With r2SCAN, we obtain for HfPd2Si in Cmcm, #63 (remark: metallic, and in good metals electrons carry most of the heat) a ratio of bulk modulus to shear modulus of 2.55, a longitudinal elastic wave velocity (vl) of 5.08 km/s, a shear-wave speed cs of 2.58 km/s, a Debye-averaged speed of sound of 2.89 km/s, a Debye characteristic temperature of 343 K and a minimum lattice thermal conductivity of 0.90 W/(m·K).